Simulation summary

Crystal & Space group & Case & Method & Remark & Calculated VBM–CBM gap [eV] \\
\hline
hexagonal MgCdZnS3 & P6_3mc & (10-10) surface, 10.3 Å film & HSE03 & - & 0.8 \\
LiInSi2O6 clinopyroxene & - & - & hybrid DFT (HSE06) & - & 5.7 \\
monoclinic BaPdO3 & C2/m & - & hybrid DFT (HSE06) & - & 3.3 \\
monoclinic HfZrPtSe6 & Cm & free-standing 2D crystal, 2 layers & LAK & - & 1.1 \\
triclinic ordered SnGeSe1.75S1.25 & P1 & - & hybrid DFT (HSE06) & doubtful: the cells may differ in a second way, such as a distortion that only some of them made, so their differences needn't come from the stated change & 1.9 \\
orthorhombic HfFeB4 & Cmmm & (110) surface, 11.1 Å film & DFT (r2SCAN) & - & 0.0 \\
orthorhombic Ga3BP4 & Amm2 & - & DFT (r2SCAN) & - & 1.0 \\
Li2YLuPt2Ge2 & P-4m2 & - & LDA (VWN) & - & 0.2 \\
tetragonal Ru2CoAl3 & P4/mmm & (101) surface, 11.1 Å film & HISS & - & 0.0 \\
CaAl2Se4 & - & (100) thin film, about 7 Å thick (on the ordered crystal's own axes), with Te for the outermost Se & HISS & - & 3.7 \\
Ru2IrO6 & P-3m1 & (10-11) surface, 11.2 Å film & DFT (r2SCAN) & - & 0.0 \\
orthorhombic CuSbS & Pnma & (010) surface, 5.9 Å film & PBEsol+D3(BJ) & - & 0.4 \\
Sc2ZrN3 & - & (001) thin film, about 10 Å thick ({110} on the underlying cubic axes) & hybrid DFT (HSE06) & - & 0.0 \\
ordered Hf0.5Zr0.5Ag & - & (110) thin film, about 7 Å thick, with Ti for the outermost Zr & hybrid DFT (HSE06) & - & 0.0 \\
dittmarite-type KH2NiPO5 & - & (100) surface, 5.5 Å film & hybrid DFT (HSE06) & - & 4.3 \\
ordered W0.5Mo0.5 & - & (111) thin film, about 7 Å thick, with Ru for the outermost W & HISS & - & 0.0 \\
ordered ZrZnGa0.5Al0.5 & - & (11-20) thin film, about 8 Å thick, with Sn for the outermost Al & AM05 & - & 0.0 \\
ZrAu2 & - & (100) thin film, about 7 Å thick, with Ag for the outermost Au & DFT (r2SCAN) & - & 0.0 \\
tetragonal Cs2PtF4Cl2 & I4/mmm & - & DFT (r2SCAN) & - & 2.3 \\
orthorhombic RhPt5 & Cmmm & (100) surface, 7.8 Å film & DFT (r2SCAN) & - & 0.0 \\
tetragonal SrRu2GeAs & I4mm & - & MS-PBEl & - & 0.0 \\
Y3Zn2Al3 & Cmcm & (110) surface, 8.1 Å film & vdW-DF-cx & - & 0.0 \\
Cs2PdTeSe & Pmc21 & - & AM05 & - & 1.0 \\
orthorhombic SrCo2Ga5 & Immm & (100) surface, 4.0 Å film & hybrid DFT (HSE06) & - & 0.0 \\
TiMoGe4 & F222 & (110) surface, 8.5 Å film & hybrid DFT (HSE06) & doubtful & 0.2 \\
tetragonal Y2Sb & I4/mmm & - & hybrid DFT (HSE06) & - & 0.0 \\
orthorhombic ScIn2N3 & Immm & - & DFT (r2SCAN) & - & 1.3 \\
monoclinic SrLaAgSe3 & P2_1/m & (100) surface, 15.3 Å film & DFT (PBEsol) & - & 1.2 \\
rhombohedral ordered Cd0.8Zn0.2S & R3m & (11-20) surface, 6.1 Å film & hybrid DFT (HSE06) & - & 2.8 \\
CaNi4Si6 & I-42m & - & MS-PBEl & - & 0.0 \\
orthorhombic BaZn2Si2O7 & Cmcm & - & hybrid DFT (HSE06) & - & 5.3 \\
HfMo2N3 & P6322 & (10-10) surface, 8.7 Å film & hybrid DFT (HSE06) & - & 0.0 \\